Computed values

| formula | symmetry | case | method | remark | result |
|---|---|---|---|---|---|
| BaCu2Se2 | I4/mmm | holes | HSE06+SOC | - | Seebeck coefficient at 600 K (doping 1e+18 per cm³) 577 μV/K; Seebeck coefficient at 600 K (doping 1e+19 per cm³) 382 μV/K; Seebeck coefficient at 600 K (doping 1e+20 per cm³) 214 μV/K; Seebeck coefficient at 600 K (doping 1e+21 per cm³) 124 μV/K |
| Ca2Zn2P3 | C2/m | holes | r2SCAN+SOC | The undoped crystal's own electrons and holes change the coefficient by 10 μV/K or more up to 10¹⁸ per cm³ at 600 K and up to 10¹⁹ at 900 K, and the second set's often at heavier doping and lower temperature too. Those values hang on the gap, and on giving electrons and holes the same relaxation time. r2SCAN usually makes a gap too narrow. HSE06 gives these bands a gap of 0.98 eV | Seebeck coefficient at 600 K (doping 1e+18 per cm³) 480 μV/K; Seebeck coefficient at 600 K (doping 1e+19 per cm³) 361 μV/K; Seebeck coefficient at 600 K (doping 1e+20 per cm³) 170 μV/K; Seebeck coefficient at 600 K (doping 1e+21 per cm³) 23 μV/K |
| Ag2BiO3 | Pnn2, #34 | holes | r2SCAN+SOC | The undoped crystal's own electrons and holes change the coefficient by 10 μV/K or more up to 10¹⁹ per cm³ at 900 K, and the second set's often at heavier doping and lower temperature too. Those values hang on the gap, and on giving electrons and holes the same relaxation time. r2SCAN usually makes a gap too narrow. HSE06 gives these bands a gap of 1.50 eV | Seebeck coefficient at 600 K (doping 1e+18 per cm³) 636 μV/K; Seebeck coefficient at 600 K (doping 1e+19 per cm³) 440 μV/K; Seebeck coefficient at 600 K (doping 1e+20 per cm³) 251 μV/K; Seebeck coefficient at 600 K (doping 1e+21 per cm³) 111 μV/K |
| MgCd2O3 | Cc, #9 | conduction electrons | r2SCAN+SOC | - | Seebeck coefficient at 600 K (doping 1e+18 per cm³) -391 μV/K; Seebeck coefficient at 600 K (doping 1e+19 per cm³) -203 μV/K; Seebeck coefficient at 600 K (doping 1e+20 per cm³) -69 μV/K |
| SrZrO3 | Cmcm, #63 | conduction electrons | HSE06+SOC | - | Seebeck coefficient at 600 K (doping 1e+18 per cm³) -572 μV/K; Seebeck coefficient at 600 K (doping 1e+19 per cm³) -376 μV/K; Seebeck coefficient at 600 K (doping 1e+20 per cm³) -196 μV/K; Seebeck coefficient at 600 K (doping 1e+21 per cm³) -91 μV/K |
| Sr4Zr3O10 | I4/mmm, #139 | conduction electrons | HSE06+SOC | - | Seebeck coefficient at 600 K (doping 1e+18 per cm³) -551 μV/K; Seebeck coefficient at 600 K (doping 1e+19 per cm³) -354 μV/K; Seebeck coefficient at 600 K (doping 1e+20 per cm³) -166 μV/K; Seebeck coefficient at 600 K (doping 1e+21 per cm³) -62 μV/K |
| MgHg4Se5 | I-4m2 | electrons | r2SCAN+SOC | The undoped crystal's own electrons and holes change the coefficient by 10 μV/K or more up to 10¹⁸ per cm³ at 300 K, up to 10¹⁸ at 600 K and up to 10¹⁹ at 900 K, and the second set's often at heavier doping and lower temperature too. Those values hang on the gap, and on giving electrons and holes the same relaxation time. r2SCAN can close a real gap. HSE06 gives these bands a gap of 0.32 eV | Seebeck coefficient at 600 K (doping 1e+18 per cm³) -79 μV/K; Seebeck coefficient at 600 K (doping 1e+19 per cm³) -81 μV/K |
| ZnAs | Pbca, #61 | conduction electrons | HSE06+SOC | - | Seebeck coefficient at 600 K (doping 1e+18 per cm³) -555 μV/K; Seebeck coefficient at 600 K (doping 1e+19 per cm³) -358 μV/K; Seebeck coefficient at 600 K (doping 1e+20 per cm³) -176 μV/K; Seebeck coefficient at 600 K (doping 1e+21 per cm³) -61 μV/K |
| AgB4O6F | C2, #5 | holes | r2SCAN+SOC | The holes are so heavy that they may hop rather than move in bands, which the calculation assumes | Seebeck coefficient at 600 K (doping 1e+18 per cm³) 838 μV/K; Seebeck coefficient at 600 K (doping 1e+19 per cm³) 640 μV/K; Seebeck coefficient at 600 K (doping 1e+20 per cm³) 441 μV/K; Seebeck coefficient at 600 K (doping 1e+21 per cm³) 239 μV/K |
| MgCd2ZnSe4 | I-4, #82 | conduction electrons | HSE06+SOC | - | Seebeck coefficient at 600 K (doping 1e+18 per cm³) -343 μV/K; Seebeck coefficient at 600 K (doping 1e+19 per cm³) -161 μV/K; Seebeck coefficient at 600 K (doping 1e+20 per cm³) -49 μV/K |
| Sb2Se3 | Fdd2, #43 | holes | HSE06+SOC | - | Seebeck coefficient at 600 K (doping 1e+18 per cm³) 361 μV/K; Seebeck coefficient at 600 K (doping 1e+19 per cm³) 344 μV/K; Seebeck coefficient at 600 K (doping 1e+20 per cm³) 195 μV/K; Seebeck coefficient at 600 K (doping 1e+21 per cm³) 87 μV/K |
| Sr3ZnNb2O9 | P-3m1, #164 | conduction electrons | r2SCAN+SOC | - | Seebeck coefficient at 600 K (doping 1e+18 per cm³) -650 μV/K; Seebeck coefficient at 600 K (doping 1e+19 per cm³) -454 μV/K; Seebeck coefficient at 600 K (doping 1e+20 per cm³) -275 μV/K; Seebeck coefficient at 600 K (doping 1e+21 per cm³) -151 μV/K |